Calculated properties

Crystal; System; Method; Remark; Core-level Ir 4f7/2 binding energy (from the Fermi level, calibrated to one measured line) [eV]; Core-level Ir 4f7/2 binding-energy shift (relative to the substrate's own line) [eV]
bare Ir(111); "surface Ir atom (bonded to 9 Ir, and to N of the adsorbate; 0.1 Å above the adsorbate-free surface's top heavy atom; one of 2 alike) beside the adsorbed product of the step Ti(NMe2)4 → Ti(NMe2)3* + NMe2*, coverage 0.98 per nm²"; RPBE ΔSCF on r2SCAN+rVV10 geometries; "its lab check passed, but had no case like this; the product may have lower forms"; 60.53; -0.28